HfTiRh6 (P4/mmm), neutral Hf vacancy, 32-atom cell, from the pure elements | SOGGA11 (remark: doubtful: it includes the strain energy of another functional's geometry) | defect formation energy: 4.98 eV
Nb2LiO4 (Pnnm, orthorhombic), neutral V(Nb) center, 28-atom simulation cell, with respect to the elemental phases | DFT (PBEsol) | defect formation energy: 4.05 eV